Calculated properties

1. Hf3ZrO8 in P1, triclinic: r2SCAN meta-GGA κph,a (300 K, r2SCAN BTE) 8.71 W/mK, lattice thermal conductivity along the b axis at room temperature (BTE, r2SCAN) 10.12 W/mK, lattice thermal conductivity along [001] at room temperature obtained by solving the BTE with r2SCAN force constants 9.27 W/mK, phonon mean free path at 50% cumulative lattice thermal conductivity at room temperature (BTE, r2SCAN) 52.5 nm, direction-averaged phonon thermal conductivity of the isotopically pure crystal at room temperature from the Boltzmann transport equation with r2SCAN 9.40 W/mK, four-phonon contribution to the total scattering rate of heat-carrying phonons at room temperature (BTE, r2SCAN) 3.0 %
2. Tb3Sb5O12 in I-43m, cubic: r2SCAN meta-GGA (remark: 4f moments left out) net spin moment 0.00 μB/atom
3. La3PtSi2 in Pnma, orthorhombic: PBEsol with the coupling to phonons Sommerfeld constant γ 13.71 mJ/(mol K²)
4. calcite-type scandium borate in R-3c, rhombohedral: r²SCANh theoretical minimum direct band gap 5.87 eV, calculated density 3.46 g/cc, energy relative to competing phases -19 meV/atom [experiment: density 3.45 g/cm³ (calcite type)]
5. NaCa3RuO6 in R-3c, rhombohedral, temperature: 300: Boltzmann equation in the hybrid HSE06 (remark: without scattering by spins) average lattice thermal conductivity at room temperature from the Boltzmann transport equation (HSE06) 4.33 W/mK, HSE06-BTE phonon thermal conductivity at room temperature, minimised over all directions 4.00 W/mK, anisotropy factor κ_lat(max)/κ_lat(min) at room temperature from the BTE with the HSE06 hybrid functional 1.25
6. Rb2GeSe3 in C2/m, monoclinic: HSE06 hybrid DFT ΔHf -0.98 eV atom⁻¹
7. MgZn2Se3 in Cmc21, orthorhombic: DD-r²SCANH with spin-orbit coupling theoretical electronic band gap 3.36 eV
8. Sc6Se5S in C2/m, monoclinic: r2SCAN meta-GGA mean atomic volume 20.1 Å3/atom
9. thallium(III) selenide in C2/c, monoclinic: r2SCAN meta-GGA calculated density 7.43 g/cc, energy relative to competing phases 39 meV/atom, cohesive energy per atom 2.61 eV atom⁻¹
10. AcPt2Zn4 in P42/mnm: r2SCAN meta-GGA calculated density 11.44 g/cc, energy relative to competing phases -34 meV/atom, cohesive energy per atom 3.69 eV atom⁻¹, electronic density of states at the Fermi level N(EF) 0.39 per eV per atom
11. Hg3BeSe4(102) surface in I-42m, tetragonal: r²SCAN+rVV10 surface formation energy 0.37 J/m²
12. Na3LaO3 in Pm-3m, cubic: HSE06 hybrid DFT theoretical minimum direct band gap 2.32 eV, calculated density 3.71 g/cc, energy relative to competing phases 21 meV/atom
13. KCdAuSe2 in Cmme: r²SCAN+rVV10 net spin moment 0.00 μB/atom
14. LaSiO3F in P-62c: HSE06 hybrid DFT theoretical minimum direct band gap 7.44 eV
15. β-NaFeO2-type lithium thioindate: a fit to the RPA's screening (on r²SCAN's bands) inverse screening length μ 1.19 Å⁻¹
16. Fe3Pt4Cu in P4/mmm, tetragonal: DFT (PBEsol) mean spin polarization of the phonon-limited electrical conductivity 74 %, largest phonon-limited transport spin polarisation along any direction 80 %, magnitude of the mean phonon-limited current spin polarization 74 %, e-ph-limited resistivity at room temperature, minimised over current direction 4.24 μΩ-cm
17. orthorhombic lanthanum gallate in Pnma, orthorhombic: r2SCAN meta-GGA theoretical minimum direct band gap 4.51 eV [experiment: band gap 4.4 eV (orthorhombic perovskite)]
18. MgPt5Si in P4/mmm, tetragonal: the bands' velocities (r²SCAN, with PBEsol's spin-orbit correction) Drude plasma frequency from r2SCAN, SOC-corrected where applicable 4.34 eV
19. V3Si2O8 in Cmce: r²SCAN+U+rVV10 theoretical minimum direct band gap 0.74 eV
20. In6WO12 in R-3, rhombohedral: HSE06 hybrid DFT theoretical minimum direct band gap 3.72 eV, theoretical band-gap energy (incl. SOC) 3.70 eV
21. La4O4SeS2 in Amm2, orthorhombic, temperature: 300: HSE06 hybrid DFT phonon thermal conductivity in the direction of highest conductivity at room temperature from HSE06 Boltzmann transport calculations 7.73 W/mK, mean lattice contribution to the thermal conductivity at room temperature with all elements monoisotopic (Boltzmann equation, HSE06) 6.21 W/mK, 4ph share of the total scattering rate of heat-carrying phonons at room temperature (HSE06 phonon BTE) 5.2 %, MFP below which phonons contribute 50% of κ_lat at room temperature (HSE06, BTE) 32.7 nm, HSE06 lattice thermal conductivity in the a direction at room temperature from the phonon BTE 6.96 W/mK, κL along b at room temperature (BTE, HSE06) 7.73 W/mK
22. CaMnF6 in R-3, rhombohedral: r2SCAN meta-GGA modulus of elasticity in shear 18 GPa, Young's modulus (Y) 38 GPa
23. Hf4ZrC5(001) surface in I4/m, tetragonal: r2SCAN meta-GGA surface formation energy 1.84 J/m²
24. orthorhombic BeSiN2 in Pna21: HSE06 hybrid DFT theoretical minimum direct band gap 6.68 eV